Computed values

compound	symmetry	case	theory	remark	result	expt.
Li2Ag2SO	Immm	-	PBEsol	doubtful: it includes the strain energy of another functional's geometry	excess enthalpy over a mechanical mixture of I4/mmm LiAgO and I4/mmm LiAgS 16.67 meV/atom	-
WMo3C4	P-6m2	O-for-C substitution (OC) (next to 6 Mo), 1/12 substitution	PBE	doubtful: it includes the strain energy of another functional's geometry	energy of substitution -2.0 eV	-
InGa2Al3P6	Cm	-	PBE	-	bulk elastic modulus 76 GPa	-
TiNbO4	P-42_1m	-	r2SCAN	-	maximum atom-resolved spin moment 0.404 μ_B	-
Ni3Fe	-	(111) film, ca. 10 Å thick, outermost nickel exchanged for palladium	revPBE	-	magnetic moment 1.1 μB/atom	-
silver (Ag)	Fm-3m	substitutional Au dopant (AuAg), 1/27 substitution	WC	doubtful	density of states N(E) averaged over approximately EF ± 0.4 eV 0.287 states/eV per atom	-
rhombohedral aluminum carbide	-	N-for-C substitution (NC) (5-fold site), +1.5% biaxial strain in the (0001) plane, 1/12 doping	PBEsol	-	energy of substitution -1.6 eV	-
Sc3InN4	P21/m	-	PBE	-	In–neighbour distance averaged over the 6 closest atoms 2.337 Å	-
TiTaC	-	(11-20) film, about 9 Å thick	PBE	-	density of states N(E) averaged over approximately EF ± 0.2 eV 0.770 states/eV per atom	-
MgCdTe2	I-42d	(110) surface, 9.1 Å film	LDA	-	E_vac − E_VBM 5.8 eV	-
In4AsN2Sb	Pmm2	-	PET-MAD-S 1.6 (machine-learned potential)	-	formation energy 0.0 eV atom⁻¹	-
NaCl-type hafnium carbide	-	(1 1 0)-oriented surface, 6.5 Å slab	PBE	doubtful: it includes the strain energy of another functional's geometry	specific surface energy 3.7 J m-2	HfC (phase not stated): mean surface energy = 1.825 J/m² (1773 K, multiphase equilibrium)